Simulation summary

Crystal	Symmetry	Case	Method	Result
Sr3RuO6	No. 12	-1% uniaxial strain parallel to [100]	r2SCAN meta-GGA	maximum first-shell bond length around strontium 2.568 Å; average transverse strain 0.278 %
ordered Ba0.5Sr1.5Cd2Bi2S	No. 38	at 3 GPa	r2SCAN meta-GGA	maximum first-shell bond length around strontium 2.855 Å; volume change -6.343 %
Sr2WAgO6	C2/m	+3.6% uniaxial strain along [001]	r2SCAN meta-GGA	maximum first-shell bond length around strontium 2.849 Å; average transverse strain -1.617 %